Calculated properties

compound & symmetry & system & functional & remark & result \\
\hline
Ni5Co & P4/mmm, tetragonal & +1.6% strain along the [110] axis, no transverse cell relaxation & MACE-MPA-0 (machine-learned potential) & - & softest optical mode frequency at q = 0 (negative if unstable) 106.3 1/cm \\
Mg2STe & R3m & +1.5% biaxial strain in the (0001) plane & HSE06 & - & calculated energy gap 2.39 eV \\
Zn2AuSrGe & I4mm, tetragonal & - & PBEsol & without LO-TO splitting & ω_max(Γ) 202 1/cm \\
Cd2GeSe4 & I-42m & +1.6% biaxial strain in the (001) plane & PBEsol & - & softest optical mode frequency at q = 0 (negative if unstable) 50.78 1/cm; mean high-frequency relative permittivity 7.240; direction-averaged n(0) 2.691 \\